- ScCu5 [F-43m]: r2SCAN (remark: metallic, and in good metals electrons carry most of the heat) electronic contribution to the thermal conductivity at 300 K (Wiedemann–Franz law) 29 W/m-K, K/μ 2.71, speed of longitudinal sound waves 5.15 km/s, speed of sound (transverse waves) 2.56 km/s, average sound speed v_avg 2.88 km/s, T_D 363 K, minimum lattice thermal conductivity κ_min 1.0 W/m-K
- Y3Ni6Al2 [Im-3m]: r2SCAN (remark: metallic, and in good metals electrons carry most of the heat) electronic contribution to the thermal conductivity at 300 K (Wiedemann–Franz law) 12 W/m-K, K/μ 1.94, speed of longitudinal sound waves 5.39 km/s, speed of sound (transverse waves) 2.98 km/s, average sound speed v_avg 3.32 km/s, T_D 393 K, minimum lattice thermal conductivity κ_min 1.0 W/m-K
- Ti2TaRh [P4/mmm]: r2SCAN (remark: metallic, and in good metals electrons carry most of the heat) κ_e at 300 K (Wiedemann–Franz, PBEsol) 22 W/m-K, K/μ 2.51, speed of longitudinal sound waves 5.28 km/s, speed of sound (transverse waves) 2.70 km/s, average sound speed v_avg 3.02 km/s, T_D 357 K, minimum lattice thermal conductivity κ_min 0.94 W/m-K
- cubic dizirconium carbide: r2SCAN (remark: metallic, and in good metals electrons carry most of the heat) electronic contribution to the thermal conductivity at 300 K (Wiedemann–Franz law) 35 W/m-K, K/μ 1.84, speed of longitudinal sound waves 6.10 km/s, speed of sound (transverse waves) 3.42 km/s, average sound speed v_avg 3.81 km/s, T_D 437 K, minimum lattice thermal conductivity κ_min 1.1 W/m-K
- Zr4CN3 [R-3m]: r2SCAN (remark: metallic, and in good metals electrons carry most of the heat) electronic contribution to the thermal conductivity at 300 K (Wiedemann–Franz law) 43 W/m-K, K/μ 1.53, speed of longitudinal sound waves 8.20 km/s, speed of sound (transverse waves) 4.85 km/s, average sound speed v_avg 5.37 km/s, T_D 692 K, minimum lattice thermal conductivity κ_min 1.9 W/m-K
- Ca2ZrIr3 [P63/mmc]: r2SCAN (remark: metallic, and in good metals electrons carry most of the heat) electronic contribution to the thermal conductivity at 300 K (Wiedemann–Franz law) 7.4 W/m-K, K/μ 3.06, speed of longitudinal sound waves 4.29 km/s, speed of sound (transverse waves) 2.05 km/s, average sound speed v_avg 2.30 km/s, T_D 255 K, minimum lattice thermal conductivity κ_min 0.65 W/m-K
- Th2Pd [I4/mcm]: r2SCAN (remark: metallic, and in good metals electrons carry most of the heat) electronic contribution to the thermal conductivity at 300 K (Wiedemann–Franz law) 14 W/m-K, K/μ 4.22, speed of longitudinal sound waves 3.09 km/s, speed of sound (transverse waves) 1.31 km/s, average sound speed v_avg 1.48 km/s, T_D 148 K, minimum lattice thermal conductivity κ_min 0.36 W/m-K
- TaNb4C4 [I4/m]: r2SCAN (remark: metallic, and in good metals electrons carry most of the heat) electronic contribution to the thermal conductivity at 300 K (Wiedemann–Franz law) 21 W/m-K, K/μ 1.57, speed of longitudinal sound waves 7.33 km/s, speed of sound (transverse waves) 4.30 km/s, average sound speed v_avg 4.77 km/s, T_D 615 K, minimum lattice thermal conductivity κ_min 1.7 W/m-K
- ZrTiAg [P4/nmm]: r2SCAN (remark: metallic, and in good metals electrons carry most of the heat) electronic contribution to the thermal conductivity at 300 K (Wiedemann–Franz law) 23 W/m-K, K/μ 2.65, speed of longitudinal sound waves 4.82 km/s, speed of sound (transverse waves) 2.42 km/s, average sound speed v_avg 2.71 km/s, T_D 301 K, minimum lattice thermal conductivity κ_min 0.75 W/m-K
- Mn5Ga2Si [I4/mmm]: r2SCAN (remark: metallic, and in good metals electrons carry most of the heat) κ_e at 300 K (Wiedemann–Franz, PBEsol) 29 W/m-K, K/μ 1.50, speed of longitudinal sound waves 5.80 km/s, speed of sound (transverse waves) 3.45 km/s, average sound speed v_avg 3.82 km/s, T_D 485 K, minimum lattice thermal conductivity κ_min 1.3 W/m-K
- Ca2Rh3Pt [R-3m]: r2SCAN (remark: metallic, and in good metals electrons carry most of the heat) electronic contribution to the thermal conductivity at 300 K (Wiedemann–Franz law) 31 W/m-K, K/μ 2.21, speed of longitudinal sound waves 5.00 km/s, speed of sound (transverse waves) 2.65 km/s, average sound speed v_avg 2.96 km/s, T_D 338 K, minimum lattice thermal conductivity κ_min 0.84 W/m-K
- Ca2Au7Al3 [P2/m]: r2SCAN (remark: metallic, and in good metals electrons carry most of the heat) electronic contribution to the thermal conductivity at 300 K (Wiedemann–Franz law) 23 W/m-K, K/μ 2.87, speed of longitudinal sound waves 3.71 km/s, speed of sound (transverse waves) 1.81 km/s, average sound speed v_avg 2.03 km/s, T_D 225 K, minimum lattice thermal conductivity κ_min 0.56 W/m-K
- Ir2ZrIn [I4/mmm]: r2SCAN (remark: metallic, and in good metals electrons carry most of the heat) electronic contribution to the thermal conductivity at 300 K (Wiedemann–Franz law) 83 W/m-K, K/μ 2.19, speed of longitudinal sound waves 4.87 km/s, speed of sound (transverse waves) 2.60 km/s, average sound speed v_avg 2.90 km/s, T_D 335 K, minimum lattice thermal conductivity κ_min 0.84 W/m-K
- Ti3NiAl2O [Fd-3m]: r2SCAN (remark: metallic, and in good metals electrons carry most of the heat) electronic contribution to the thermal conductivity at 300 K (Wiedemann–Franz law) 5.5 W/m-K, K/μ 1.31, speed of longitudinal sound waves 8.29 km/s, speed of sound (transverse waves) 5.10 km/s, average sound speed v_avg 5.62 km/s, T_D 713 K, minimum lattice thermal conductivity κ_min 1.9 W/m-K
- TaAlB [Cmcm]: r2SCAN (remark: metallic, and in good metals electrons carry most of the heat) electronic contribution to the thermal conductivity at 300 K (Wiedemann–Franz law) 45 W/m-K, K/μ 1.48, speed of longitudinal sound waves 6.36 km/s, speed of sound (transverse waves) 3.80 km/s, average sound speed v_avg 4.20 km/s, T_D 540 K, minimum lattice thermal conductivity κ_min 1.4 W/m-K
- ZrRhCu2 [I4/mmm]: r2SCAN (remark: metallic, and in good metals electrons carry most of the heat) electronic contribution to the thermal conductivity at 300 K (Wiedemann–Franz law) 59 W/m-K, K/μ 3.48, speed of longitudinal sound waves 5.06 km/s, speed of sound (transverse waves) 2.31 km/s, average sound speed v_avg 2.60 km/s, T_D 318 K, minimum lattice thermal conductivity κ_min 0.91 W/m-K